Simulation summary

Formula  Space group  System  Theory  Result
ordered Ba0.5Sr0.5SO4  P-3m1  -  GGA-PBEsol  C33 79.00 GPa; C44 29.16 GPa; ν (Hill average) 0.325; v_L (polycrystal) 4.829 km/s; shear sound speed (polycrystalline) 2.458 km/s; Debye characteristic temperature from elastic data 320.9 K
ordered Ge0.25Si0.75  P-4m2  keeping the SnSi3 lattice  r2SCAN meta-GGA  C33 114.8 GPa; C44 64.83 GPa; ν (Hill average) 0.085; v_L (polycrystal) 6.752 km/s; shear sound speed (polycrystalline) 4.548 km/s; Debye characteristic temperature from elastic data 516.9 K
ordered ScP0.5Sb0.5  P6_3/mmc  -  HSE06 hybrid DFT  C33 153.4 GPa; C44 74.78 GPa; ν (Hill average) 0.244; v_L (polycrystal) 5.825 km/s; shear sound speed (polycrystalline) 3.388 km/s; Debye characteristic temperature from elastic data 400.2 K
B2PSb  I-42d  on the lattice of B2PAs  HSE06 hybrid DFT  C33 378.6 GPa; C44 186.9 GPa; ν (Hill average) 0.233; v_L (polycrystal) 8.647 km/s; shear sound speed (polycrystalline) 5.100 km/s; Debye characteristic temperature from elastic data 725.0 K
Zn4Sc3Si2  P-62m  -  GGA-PBEsol  C33 186.1 GPa; C44 97.94 GPa; ν (Hill average) 0.202; v_L (polycrystal) 6.330 km/s; shear sound speed (polycrystalline) 3.870 km/s; Debye characteristic temperature from elastic data 504.4 K
BiCaCs  P4/nmm  3 GPa  SG4  C33 44.72 GPa; C44 2.76 GPa; ν (Hill average) 0.380; v_L (polycrystal) 2.678 km/s; shear sound speed (polycrystalline) 1.180 km/s; Debye characteristic temperature from elastic data 117.3 K
InAlPSb  P3m1  -  GGA-PBEsol  C33 119.0 GPa; C44 21.55 GPa; ν (Hill average) 0.302; empirically predicted hardness H_V 3.870 GPa; v_L (polycrystal) 4.459 km/s; shear sound speed (polycrystalline) 2.376 km/s
KB2BiO6  R-3  -  HSE06 hybrid DFT  C33 53.85 GPa; C44 18.83 GPa; ν (Hill average) 0.261; v_L (polycrystal) 4.649 km/s; shear sound speed (polycrystalline) 2.646 km/s; Debye characteristic temperature from elastic data 367.6 K